Simulation summary

glassy InGaZnO4, O atom (bonded to 3 Ga; 3.35 Å from the defect) at interstitial H (charge -1; as H on metal; nearest metals In at 1.8 Å, Zn at 2.0 Å, Ga at 2.9 Å, Ga at 3.0 Å and Ga at 3.2 Å) by r²SCAN (remark: such values missed their lab check; a learned potential made the glass; usually not the lowest form at this charge; includes a lasting rearrangement of the glass) => nuclear quadrupole coupling constant C_Q of ¹⁷O 3.96 MHz, EFG asymmetry parameter η 0.50